Computed values

| Crystal | Case | Functional | Remark | Electrostatic potential step (vacuum above minus below) [mV] |
|---|---|---|---|---|
| a bilayer of GaSe-type Ga2SSe (Se-Ga-Ga-S from the bottom) on SnS2 midway between AbC AccA and AbC BaaB stacking | sites lettered from the bottom, anions in capitals, strained to a common lattice | rev-vdW-DF2 | not checked against measurements | -164.6 |
| AbC/CbA-stacked PtSSe over PtS2 (S, Pt and Se planes from the bottom up) | anion positions in capital letters, lowest plane first, strained to remove the lattice mismatch | HSE06-D3(BJ) on r2SCAN+rVV10 geometries | not checked against measurements | 763.4 |
| parallel bilayer of CdI2-type ZnBr2 on GaSe in AbbA AbC stacking | anion positions in capital letters, lowest plane first, strained to remove the lattice mismatch | optB86b-vdW | not checked against measurements | 32.5 |